Simulation summary

interstitial hydrogen near the interface between HfO2 and Ge(001), 0.2 Å into the amorphous HfO2 from interface 1, the upper (001) face of Ge against HfO2, bonded to 1 O at charge +1, bonded to 1 O at charge -1
functional: TASK
remark: one site in one model; one charge is only metastable; includes a wider rearrangement of the stack; the H stays a proton, with its electrons on the stack's own atoms; not converged with the cell's size; the same calculation in HSE06 missed its lab check
E(+1/0) − EV, with EV of Ge: 0.96 eV

intact Ge-Si bond near the SiO2/Ge interface on the (001) face, 0.2 Å deep in the a-SiO2 layer measured from interface 2, bonded to 2 Ge, 1 O and 1 Si
functional: HSE06
remark: one site in one model; one charge is only metastable; includes a wider rearrangement of the stack; the defect moves or rebonds away from this site; a lower state of another sort isn't counted; not converged with the cell's size; this method missed its lab check
E(+2/0) − EV, with EV of Ge: -0.16 eV
EC − Et (+2/0, Ge): 0.83 eV
Et − Ev (+2/0), a-SiO2: 3.60 eV
separation between the amorphous SiO2 conduction-band edge and the +2/0 trap level, EC − Et: 3.88 eV

regular Ge-Ge bond with added NH near the interface of nitrided GeO2 on Ge(001), z = 1.1 Å into Ge, with z = 0 at interface 2
functional: HISS
remark: one site in one model; one charge is only metastable; a lower structure may be missing; the defect moves or rebonds away from this site; its rebonding leaves an atom further out short of a bond; the same calculation in HSE06 missed its lab check
E(+2/0) − EV, with EV of Ge: -0.45 eV